Computed values

| Compound | Symmetry | System | Functional | Remark | Density of electronic states g(E) within roughly 0.4 eV on either side of the Fermi level [states/eV per atom] |
|---|---|---|---|---|---|
| Mo2Si3C5 | Cm | neutral Mo vacancy, 30-atom cell | r2SCAN+SOC | doubtful: the average over energy may be far from the value at the Fermi level itself, and can even change the other way | 0.367 |
| CaIr4Si2 | P42/mnm | neutral V_{Ir}, 28-atom cell | OFR2 | - | 0.613 |